At the MS-B86bl level, MgZr2Rh (P4mm, No. 99) (+0.5% uniaxial strain along [110]) shows an average DOS within approximately ±0.2 eV of the Fermi level of 0.499 states/eV per atom, a mean carrier speed at the Fermi energy of 3.930 10⁵ m/s, an energy relative to the unstrained structure of 0.161 meV/atom and a uniaxial stress σ (positive in tension) of 0.632 GPa.
According to optB88-vdW, InAgAs2 (P2/m, No. 10) has a cell volume per atom of 24.1 Å³/atom.